Simulation summary

Task: estimate the r2SCAN+rVV10 result for the reaction Ti-O + H2 → Ti-H + H-O of one molecule with one Ti-O bond in TiO₂ (amorphous) (adsorbate-free starting structure, one typical 1.92 Å bond, first shell of the target Ti: 6 O, of the leaving O: 3 Ti at 97° and 155° to the bond) (remark: a learned potential made the glass).
Answer: q_Bader(attacked Ti) 2.31 e and Bader charge of the leaving oxygen -1.18 e